Compound & Theory & Remark & Result \\
\hline
Pnnm OsAs2(010) on R3m Sb2TeSe2(0001) & r2SCAN+rVV10 with HSE06 band edges & - & valence band offset (OsAs2 relative to Sb2TeSe2) -0.501 eV; conduction band offset (OsAs2 relative to Sb2TeSe2) 0.249 eV \\
Pnma MoO3(100) on P-6m2 GaSe(0001) & r2SCAN+rVV10 with HSE06 band edges & - & valence band offset (MoO3 relative to GaSe) -2.79 eV; conduction band offset (MoO3 relative to GaSe) -1.36 eV \\
I4_1/a BaMoO4(101) covered by Pna2_1 MgSiN2(010) & r2SCAN+rVV10 with HSE06 band edges & - & valence band offset (MgSiN2 relative to BaMoO4) 2.44 eV; conduction band offset (MgSiN2 relative to BaMoO4) 2.51 eV \\
I4/mmm Ba2PbO4(001) on P4mm BaTiO3(100) & r2SCAN+rVV10 with HSE06 band edges & - & valence band offset (Ba2PbO4 relative to BaTiO3) -0.505 eV; conduction band offset (Ba2PbO4 relative to BaTiO3) -1.38 eV \\
Pnma Ca2Si(100) covered by F-43m GaN(110) & r2SCAN+rVV10 with HSE06 band edges & - & valence band offset (GaN relative to Ca2Si) -1.84 eV; conduction band offset (GaN relative to Ca2Si) 0.492 eV \\
P4/nmm LaOF(101) covered by Pmn2_1 Ag3PSe4(010) & r2SCAN+rVV10 with HSE06 band edges & - & valence band offset (Ag3PSe4 relative to LaOF) 1.88 eV; conduction band offset (Ag3PSe4 relative to LaOF) -3.19 eV \\
Fm-3m SrO(100) on R-3m KPrO2(10-14) & r2SCAN+rVV10 with HSE06 band edges & 4f levels left out & valence band offset (SrO relative to KPrO2) -0.0118 eV; conduction band offset (SrO relative to KPrO2) -0.261 eV \\
C2/m BaBiO3(111) covered by F-43m SiC(110) & r2SCAN+rVV10 with HSE06 band edges & - & valence band offset (SiC relative to BaBiO3) -0.572 eV; conduction band offset (SiC relative to BaBiO3) 1.06 eV \\
P-3m1 BaMg2As2(0001) on P63/mmc SrIn2P2(0001) & r2SCAN+rVV10 with HSE06 band edges & - & valence band offset (BaMg2As2 relative to SrIn2P2) -0.943 eV; conduction band offset (BaMg2As2 relative to SrIn2P2) -0.372 eV \\
Fm-3m LiCl(100) on Pm-3m KMnF3(100) & r2SCAN+rVV10 with HSE06 band edges & - & valence band offset (LiCl relative to KMnF3) -1.79 eV; conduction band offset (LiCl relative to KMnF3) 1.03 eV \\
Fm-3m ZrO2(111) covered by Fm-3m PbS(100) & r2SCAN+rVV10 with HSE06 band edges & - & valence band offset (PbS relative to ZrO2) 2.70 eV; conduction band offset (PbS relative to ZrO2) -1.85 eV \\
Fm-3m Mg2Sn(110) on P-4m2 AlInP2(100) [zincblende (110)] & r2SCAN+rVV10 with HSE06 band edges & - & valence band offset (Mg2Sn relative to AlInP2) 1.37 eV; conduction band offset (Mg2Sn relative to AlInP2) -0.773 eV \\
P6_3/mmc MoSe2(0001) covered by C2/m HgCdO2(010) & r2SCAN+rVV10 with HSE06 band edges & - & valence band offset (HgCdO2 relative to MoSe2) -0.572 eV; conduction band offset (HgCdO2 relative to MoSe2) -0.123 eV \\
R-3 BaSnF6(11-20) on R-3c Al2O3(0001) & r2SCAN+rVV10 with HSE06 band edges & - & valence band offset (BaSnF6 relative to Al2O3) -2.45 eV; conduction band offset (BaSnF6 relative to Al2O3) -2.89 eV \\
P2/c MgWO4(110) covered by Pnma Sr3GeO(100) & r2SCAN+rVV10 with HSE06 band edges & - & valence band offset (Sr3GeO relative to MgWO4) 4.72 eV; conduction band offset (Sr3GeO relative to MgWO4) 0.561 eV \\
I-42d MgSiAs2(001) covered by P4/nmm SnO(001) & r2SCAN+rVV10 with HSE06 band edges & - & valence band offset (SnO relative to MgSiAs2) 0.562 eV; conduction band offset (SnO relative to MgSiAs2) -0.953 eV \\
Fm-3m BaO(100) covered by P-3m1 La2O2Se(01-11) & r2SCAN+rVV10 with HSE06 band edges & - & valence band offset (La2O2Se relative to BaO) 0.118 eV; conduction band offset (La2O2Se relative to BaO) 0.152 eV \\
Pm-3m BaSnO3(100) covered by P-3m1 CaMg2Bi2(0001), fit 2 & r2SCAN+rVV10 with HSE06 band edges & - & valence band offset (CaMg2Bi2 relative to BaSnO3) 3.60 eV; conduction band offset (CaMg2Bi2 relative to BaSnO3) 1.59 eV \\
F-43m BP(111)B on Pbam Ca2SnO4(010) & r2SCAN+rVV10 with HSE06 band edges & - & valence band offset (BP relative to Ca2SnO4) 3.24 eV; conduction band offset (BP relative to Ca2SnO4) 0.718 eV \\
P3_221 SiO2(10-10) covered by P6_3mc AlN(11-20) & r2SCAN+rVV10 with HSE06 band edges & - & valence band offset (AlN relative to SiO2) 2.52 eV; conduction band offset (AlN relative to SiO2) 0.302 eV \\
P6_3/mmc MoS2(0001) covered by Pnnm PtO2(110) & r2SCAN+rVV10 with HSE06 band edges & - & valence band offset (PtO2 relative to MoS2) -1.02 eV; conduction band offset (PtO2 relative to MoS2) -0.349 eV \\
R-3 Y6WO12(01-12) covered by F-43m ZnS(110) & r2SCAN+rVV10 with HSE06 band edges & - & valence band offset (ZnS relative to Y6WO12) 1.68 eV; conduction band offset (ZnS relative to Y6WO12) 0.665 eV \\
F-43m GaAs(110) covered by P-3m1 Cs2PtC2(10-10) & r2SCAN+rVV10 with HSE06 band edges & - & valence band offset (Cs2PtC2 relative to GaAs) 1.26 eV; conduction band offset (Cs2PtC2 relative to GaAs) 1.47 eV \\
Fm-3m AgBr(100) on F-43m InP(110) & r2SCAN+rVV10 with HSE06 band edges & - & valence band offset (AgBr relative to InP) -0.769 eV; conduction band offset (AgBr relative to InP) -0.207 eV \\
Fm-3m PbS(100) covered by P4_2/mnm MgF2(100) & r2SCAN+rVV10 with HSE06 band edges & - & valence band offset (MgF2 relative to PbS) -7.10 eV; conduction band offset (MgF2 relative to PbS) 2.09 eV \\
F-43m CdSe(110) on F-43m ScNiBi(110) & r2SCAN+rVV10 with HSE06 band edges & - & valence band offset (CdSe relative to ScNiBi) -1.87 eV; conduction band offset (CdSe relative to ScNiBi) -0.683 eV \\
P6_3/mmc Al5C3N(0001) covered by P6_3/mmc SrAgP(0001) & r2SCAN+rVV10 with HSE06 band edges & - & valence band offset (SrAgP relative to Al5C3N) 2.42 eV; conduction band offset (SrAgP relative to Al5C3N) 1.06 eV \\
Fd-3m Si(111) on Fddd Ag2SO4(001) & r2SCAN+rVV10 with HSE06 band edges & - & valence band offset (Si relative to Ag2SO4) 1.82 eV; conduction band offset (Si relative to Ag2SO4) -0.227 eV \\
P41212 TeO2(101) on R-3m YOF(0001), fit 3 & r2SCAN+rVV10 with HSE06 band edges & - & valence band offset (TeO2 relative to YOF) 0.614 eV; conduction band offset (TeO2 relative to YOF) -1.92 eV \\
P4/nmm NaMgAs(001) covered by Cmcm CsCuO(100) & r2SCAN+rVV10 with HSE06 band edges & - & valence band offset (CsCuO relative to NaMgAs) -0.748 eV; conduction band offset (CsCuO relative to NaMgAs) -0.317 eV \\
P6_3/mmc K3As(0001) covered by Pmc2_1 ScAlN2(100) [wurtzite (11-20)] & r2SCAN+rVV10 with HSE06 band edges & - & valence band offset (ScAlN2 relative to K3As) -0.358 eV; conduction band offset (ScAlN2 relative to K3As) 3.12 eV \\
P6_3/mmc MoSe2(0001) covered by Cmcm SnSe(010) & r2SCAN+rVV10 with HSE06 band edges & - & valence band offset (SnSe relative to MoSe2) 0.812 eV; conduction band offset (SnSe relative to MoSe2) -0.0998 eV \\